Simulation summary

| Compound | Case | Functional | Remark | Kinetic energy of the departing fragment along the normal (at 14.8 fs) [eV] | Kinetic energy of the departing fragment along the normal (at 29.8 fs) [eV] | Kinetic energy of the departing fragment along the normal (at 47.8 fs) [eV] | Kinetic energy of the departing fragment along the normal (at 67.3 fs) [eV] | Kinetic energy of the departing fragment along the normal (at 94.3 fs) [eV] | Kinetic energy of the departing fragment along the normal (at 128.8 fs) [eV] |
|---|---|---|---|---|---|---|---|---|---|
| rearranged form of amorphous InGaZnO4 with OH, then modified (added HCl: 0.9 per nm²) | recoil ejection of InCl from the surface, kick along the outward normal to the group InCl as a whole, which has 5 In-O bonds to the surface and whose In lies 1.94 Å below the highest atom, 1.16 nm² cell at 0 K, one trajectory after a recoil of 10.08 eV, the departing fragment being the kicked atoms with any ligands that hung on them, less any that have broken away | r2SCAN molecular dynamics | may be off, as the trajectory didn't conserve energy well; a learned potential made the glass | 8.98 | 7.28 | 5.57 | 3.89 | 2.18 | 1.01 |